First-principles data

## tetragonal Li2BeSiTe4 (I-4, tetragonal), at 2 GPa
DFT-r2SCAN results
a: 6.191 Å
unit cell dimension c: 10.90 Å
crystal density: 4.463 g/cm³
⟨dNN⟩: 2.503 Å
shortest bond length from Li to its first coordination sphere: 2.681 Å
largest Li–ligand distance in the first coordination shell: 2.723 Å

## orthorhombic Cd2Zn2S3Se (Cmm2, orthorhombic), +1.2% uniaxial strain along [010]
DFT-r2SCAN results
a: 7.982 Å
b-axis lattice constant: 8.130 Å
unit cell dimension c: 5.722 Å
crystal density: 4.747 g/cm³
⟨dNN⟩: 2.420 Å
shortest bond length from Zn to its first coordination sphere: 2.362 Å

## rhombohedral Mg2AsSbO6 (R-3, rhombohedral)
SevenNet-l3i5 (machine-learned potential) results
shear modulus (VRH average): 59.01 GPa
VRH Young's modulus: 152.0 GPa
elastic stiffness coefficient c11: 252.5 GPa
elastic stiffness coefficient c12: 93.77 GPa
elastic stiffness coefficient c13: 65.21 GPa
elastic stiffness coefficient c33: 159.3 GPa

## cubic InCuSn (F-43m, cubic)
DFT-PBEsol results
elastic stiffness coefficient c44: 22.15 GPa
unscreened plasma energy averaged over polarisation directions: 7.836 eV
direction-averaged ρλ: 9.558 10⁻¹⁶ Ω m²
polycrystalline Poisson's ratio ν (Hill average): 0.345
vL (polycrystal): 3.686 km s⁻¹
polycrystalline transverse sound velocity: 1.792 km s⁻¹

## tetragonal Co2HfSi2 (I4/mmm, tetragonal), +2% biaxial strain in the (110) plane, other dimensions held
DFT-r2SCAN results
min. optical phonon freq. at Γ (imag. as negative): 123.5 cm-1

## hexagonal SrHOI (P63mc, hexagonal), at 1.5 GPa
DFT-r2SCAN results
a: 4.222 Å
unit cell dimension c: 11.34 Å
crystal density: 4.393 g/cm³
⟨dNN⟩: 1.871 Å
shortest bond length from O to its first coordination sphere: 0.968 Å
largest O–ligand distance in the first coordination shell: 0.968 Å

## monoclinic HgZn3SeTe2S (Pm, monoclinic)
DFT-HSE06 results
crystal density: 6.000 g/cm³
⟨dNN⟩: 2.495 Å
a: 5.923 Å
b-axis lattice constant: 4.199 Å
unit cell dimension c: 8.490 Å
cell angle beta (conventional cell): 90.33 deg

## tetragonal BeCd4S5 (I-4, tetragonal), at 2 GPa
DFT-PBEsol results
remark: without LO-TO splitting
maximum zone-center phonon frequency (no LO-TO splitting): 527 cm-1